| compound | symmetry | system | measured | method | remark | result |
|---|---|---|---|---|---|---|
| ilmenite-type MgSnO3 | R-3 | - | - | HSE06 | - | volume per atom 11 Å³/atom |
| K2MgWO2(AsO4)2 | P1 | - | - | r2SCAN | - | volume per atom 15 Å³/atom |
| V$_5$Sr$_3$O$_{12}$ | Ia$\bar{3}$d | (110)-oriented surface | - | r2SCAN | - | surface energy 1.0 J m⁻² |
| SrAg | Pnma | - | - | r2SCAN | - | shear modulus 15 GPa; modulus of elasticity 39 GPa |
| SnGa$_4$Ba$_4$Se$_{12}$ | P$\bar{4}$2$_1$c | - | band gap = 2.16 eV (tetragonal) | HSE06 | - | computed bandgap 2.4 eV |
| Ba3V4O13 | C2/c | face: (3 1 1) | - | r²SCAN, with faces that a learned potential relaxed and DFT didn't | - | E$_f$ (5 nm NP, from slabs relaxed by MLIP, not DFT) -2.872 eV/atom |
| Ti3N2 | R-3c | - | - | r2SCAN | −2.48 eV on another face | OH adsorption energy (r2SCAN) -2.91 eV |
| RhMo$_2$B$_2$ | Pnnm | - | - | r2SCAN | - | ΔE$_f$ -0.4 eV/atom |
| PaAs | Fm-3m | - | - | r2SCAN | - | ΔE$_f$ -1.2 eV/atom |
| Hf$_2$Ge | I4/mcm | (332)-oriented surface | - | r²SCAN+rVV10 | - | work function φ 4.2 eV |
| PtSmGe$_2$ | Immm | - | - | r2SCAN | - | bulk modulus 121 GPa |
| GaCdSbSe | R3m | - | - | r²SCAN+rVV10, averaged at 300 K | - | mean hole effective mass m$_h$* 0.34 m_0 |
| CaGeSe2 | Pm | - | - | r2SCAN | - | shear modulus 22 GPa; modulus of elasticity 57 GPa |
| Pt$_6$PdSc | P4/mmm | (113)-oriented surface | - | r2SCAN | - | surface energy 1.8 J m⁻² |
| Rb$_2$ZrO$_8$P$_2$ | Pnma | - | - | r2SCAN | - | crystal density 3.16 g/cm3; energy above the convex hull of competing phases 123 meV/atom; E$_{coh}$ 5.51 eV/atom |
| InGeTe$_3$ | R$\bar{3}$ | - | - | r2SCAN | - | ΔE$_f$ -0.3 eV/atom |
| V$_3$Si$_2$O$_8$ | P2$_1$/c | - | - | HSE06 | - | computed bandgap 0.7 eV |
| Ag24TaSb7S32 | Cm | (11-1) surface | - | r2SCAN | - | surface energy 0.3 J m⁻² |
| PtTi$_6$Sb | Pm$\bar{3}$ | (111)-oriented surface | - | PBEsol | - | surface energy 2.1 J m⁻² |
| FeCo5 | Cmmm | - | - | r2SCAN | - | elongation of the Wulff shape 1.08; degree of flatness of the equilibrium particle shape 1; Wulff area fraction of the main facet family 36 %; average surface energy of the equilibrium crystal shape 2.607 J m⁻²; formation energy at a particle size of 5 nm 0.210 eV/atom; equilibrium morphology sphericity 0.96 |
| kesterite InZn$_2$CuS$_4$ | - | - | - | r2SCAN | - | shear modulus 31 GPa; modulus of elasticity 83 GPa |
| Al$_6$PdGd$_2$Si$_4$ | R$\bar{3}$m | - | - | r2SCAN | - | RMS Fermi velocity v$_F$,rms 6.70 10⁵ m/s; ħω_p,a 4.43 eV; plasma frequency ω$_p$ along b 4.43 eV; c-axis plasma energy ħω_p 1.77 eV |
| Cr$_2$C | Pnnm | - | - | PBEsol | - | net magnetic moment μ 0.0 μ_B/atom |
| Ga$_2$Pd$_{13}$ | P$\bar{1}$ | - | - | r2SCAN | - | bulk modulus 176 GPa |
| HfGe$_{15}$Te$_8$Se$_8$ | P1 | - | - | r2SCAN | - | bulk modulus 22 GPa |
| Ir$_7$MnBi$_8$O$_{32}$ | P1 | - | - | r²SCANh | - | crystal density 9.96 g/cm3; energy above the convex hull of competing phases 55 meV/atom |
| ordered Mg$_{0.4}$Cd$_{0.6}$Se | Cmc2$_1$ | ion: Mn2+ | - | r²SCAN+U, scaled to measurement | - | r²SCAN+U emission energy E$_{em}$ of Mn²⁺ 2.283 eV |
| AlAg$_2$Pd$_2$ | I4/mmm | (001)-oriented surface | - | r2SCAN | - | work function φ 4.1 eV |
| luzonite Ga$_{0.75}$Al$_{0.25}$As | - | - | - | r2SCAN | - | bulk modulus 73 GPa |
| Zr$_3$GeO$_8$ | I$\bar{4}$2m | - | - | HSE06 | - | computed E$_g$ (direct) 5.93 eV; computed band-gap energy (incl. SOC) 5.72 eV |
| In$_6$Pt$_4$Ca | P$\bar{6}$m2 | neutral In vacancy (VIn) | - | r2SCAN | - | ΔM$_{tot}$ per vacancy 0.00 Bohr magnetons |
| ZnGeAsP | Cc | - | - | HSE06 | - | ΔE$_f$ -0.2 eV/atom |